First-principles data

Mg2Cd4Te5S [Cm]; PET-MAD-S 1.6 (machine-learned potential); bulk modulus B_0: 40 GPa
Ge2BiSbTe5 [R3m]; DFT-LDA; heat of formation: -0.10 eV per atom
rutile-type IrO2, H_i[0], biaxially strained by +0.75% in the (001) plane, cell of 24 atoms; DFT (PBEsol); largest displacement magnitude among host-lattice atoms: 0.302 Å
InSb3SeTe5 [Pm], isolated sheet, 1-layer-thick film; PBE+D3(BJ) (remark: doubtful); E_vac − E_CBM: 4.60 eV